compound, case, functional, result
gaseous PbOF2⁺, "doublet, cation of: difluorooxolead", ωB97X-D3(BJ), internuclear separation R(Pb–O) 2.008 Å; center-to-ligand Pb-F separation 1.934 Å; angle subtended at Pb by two F atoms 109 deg; minimum bond angle θ(F–Pb–O) 125 deg; widest F–Pb–O angle 126 deg
gaseous PbOCl2, name: dichlorooxolead, ωB97X-D3(BJ), internuclear separation R(Pb–O) 1.891 Å; center-to-ligand Pb-Cl separation 2.370 Å; angle subtended at Pb by two Cl atoms 100 deg; Cl–Pb–O angle 130 deg